Simulation summary

Formula; Symmetry; System; Functional; Remark; Result
cubic Ti8ON7; Fm-3m; at 600 K; DFT (r2SCAN); -; "frequency at which the normalised accumulated lattice thermal conductivity reaches 50% 133 cm^-1; frequency at which the normalised accumulated lattice thermal conductivity reaches 90% 207 cm^-1"
monoclinic Cs2HAsO4·2H2O; P21/c; -; DFT (r2SCAN); -; "vibrational frequency with the highest IR intensity 2691 cm^-1; intensity of the strongest IR band 2835 km/mol; combined IR intensity of all vibrational modes 14060 km/mol; frequency of the highest polar LO mode 3425 cm^-1"
CaAl2Se2S2; Cccm; -; DFT (r2SCAN); -; "axial strain εa (%) at a volume strain of 1% 0.16; percent change in lattice parameter b per 1% change in volume 0.42; percentage lattice strain Δc/c at 1% volume dilatation 0.42"
hexagonal vanadium monosulfide; P63/mmc; -; DFT (r2SCAN); -; "a-axis thermal pressure coefficient at 300 K 2.7 MPa/K; thermal pressure slope ∂Pth/∂T along b at 300 K 2.7 MPa/K; thermal pressure coefficient along the c axis at 300 K 3.3 MPa/K"
trigonal Gd2GeCl2; P-3m1; at 300 K; r2SCAN+rVV10; -; "lattice heat conductivity 5.8 W/(m·K); isotopically pure lattice thermal conductivity 5.9 W/(m·K); phonon thermal conductivity κph in grains of size 100 nm 3.9 W/(m·K); lattice contribution to the thermal diffusivity 3.9 mm²/s; volumetric specific heat at constant volume 1.48 MJ/(m³ K); heat-capacity-weighted anharmonic linewidth (% of frequency) 0.95"
C16H20CoO10; P-1; -; r2SCAN+rVV10 and HSE06; -; static dielectric constant ε0 4.4
monoclinic Sc2Se2S; C2/m; -; DFT (r2SCAN); -; static dielectric constant ε0 20.3
monoclinic AuAsO3; C2/m; at 600 K; DFT (r2SCAN); -; "lattice contribution to the thermal conductivity along a within one grain of size 100 nm 5.7 W/(m·K); b-axis lattice thermal conductivity of a single 100 nm grain 5.0 W/(m·K); single-grain lattice thermal conductivity κl (c axis, 100 nm grain) 5.2 W/(m·K)"
trigonal Mg2Al2Se3S2; P-3m1; -; hybrid DFT (HSE06); -; "ε_inf 5.06; refractive index n 2.25; Δn 0.083; sub-bandgap reflectance 0.148; electronic polarisability 27.1 Å³ per formula unit"
ordered inverse spinel magnesium gallate; P4122; -; DFT (r2SCAN); signs depend on the cell's orientation; piezoelectric constant d14 -0.1 pC/N
hexagonal Sr3SbBO3; P63/mmc; holes; HSE06+SOC; -; "max. power factor/τ (T = 300 K) 12 ×10¹⁰ W/(m K² s); max. power factor/τ (T = 600 K) 26 ×10¹⁰ W/(m K² s); max. power factor/τ (T = 900 K) 35 ×10¹⁰ W/(m K² s)"
perovskite copper selenite; Pnma; -; r2SCAN and HSE06; -; "ε_inf 4.26; ionic dielectric constant 5.60; refractive index n 2.06; Δn 0.168; sub-bandgap reflectance 0.120; electronic polarisability 7.32 Å³ per formula unit"